DFT results

Hf12Hg3Pb2B6Bi5 in P-6m2 by r²SCAN+rVV10 → total magnetic moment per atom 0.00 μB/atom